{"compound": "discandium carbide", "space_group": "R-3m", "method": "PET-OMAD-S (machine-learned potential)", "isotropic shear modulus μ (Hill approximation) [GPa]": 30.00, "Young's modulus (Voigt–Reuss–Hill average) [GPa]": 78.49, "elastic stiffness constant C11 [GPa]": 164.1, "elastic stiffness constant C12 [GPa]": 47.90, "elastic stiffness constant C13 [GPa]": 26.25, "elastic stiffness constant C33 [GPa]": 105.4}
{"compound": "Zn3Pd2Sc3Si", "space_group": "P-62m", "method": "optB88-vdW", "cell volume per atom [Å³ per atom]": 17.1}